First-principles data

According to r2SCAN + spin-orbit coupling, Hg<sub>3</sub>Rb<sub>2</sub>Te<sub>2</sub> (space group C2/m) has a r2SCAN-calculated gap including spin-orbit effects of 0.29 eV.
According to r2SCAN + spin-orbit coupling, C<sub>20</sub>H<sub>15</sub>Br<sub>2</sub>NO (space group P-1) has a r2SCAN-calculated gap including spin-orbit effects of 2.53 eV.
At the r2SCAN + spin-orbit coupling level, Ag2Nb2(P2O7)3 (space group P63/m) shows a r2SCAN-calculated gap including spin-orbit effects of 1.29 eV.
At the r2SCAN + spin-orbit coupling level, K<sub>2</sub>SSeSn (space group P2<sub>1</sub>/m) shows a r2SCAN-calculated gap including spin-orbit effects of 1.53 eV.
At the r2SCAN + spin-orbit coupling level, Rb2SiH2F4 (space group C2/m) shows a r2SCAN-calculated gap including spin-orbit effects of 7.02 eV.
According to r2SCAN + spin-orbit coupling, BiCaF<sub>5</sub> (space group P2<sub>1</sub>/c) has a r2SCAN-calculated gap including spin-orbit effects of 4.52 eV.
According to r2SCAN + spin-orbit coupling, CsHSO4 (space group P21/m) has a r2SCAN-calculated gap including spin-orbit effects of 6.49 eV.
According to r2SCAN + spin-orbit coupling, C<sub>12</sub>H<sub>10</sub>ClN<sub>3</sub>O<sub>4</sub> (space group P-1) has a r2SCAN-calculated gap including spin-orbit effects of 2.22 eV.